Calculated properties

According to r²SCAN, Zr incorporated on the Ta sublattice (Zr_Ta) in Ba3O8Ta2 (space group R-3m, no. 166) (1/4 substitution) has a lattice constant a of 6.084 Å, a c lattice constant of 21.46 Å, a ⟨d⟩ from the doped site to its 4 NNs of 1.949 Å and a relative variation of the volume per atom of 0.897 %.

According to r²SCAN, As incorporated on the C sublattice (As_C) in CSi5Sn2 (space group Pm, no. 6) (1/4 substitution) has a lattice constant a of 6.690 Å, a cell length b of 3.961 Å, a c lattice constant of 6.838 Å, a ⟨d⟩ from the doped site to its 4 NNs of 2.654 Å and a relative variation of the volume per atom of 4.045 %.